Computed values

We ran LAK on r2SCAN geometries on an O atom (bonded to 1 In, 1 Ga and 1 Zn; 3.00 Å from the defect) at an O vacancy holding one H (charge -1; as H on metal; the missing O was bonded to 2 Ga and 2 Zn; nearest metals Zn at 1.3 Å, Zn at 1.6 Å, Ga at 2.3 Å, In at 2.8 Å and Ga at 3.2 Å) in amorphous InGaZnO4 (cooled at 3 K/ps) (remark: such values missed their lab check; a learned potential made the glass; it may ionize in a larger cell; metals trap two of the electrons, and in HSE06 such forms are almost never as stable as charge +1) and found that its ¹⁷O NMR quadrupolar coupling parameter C_Q is 4.94 MHz.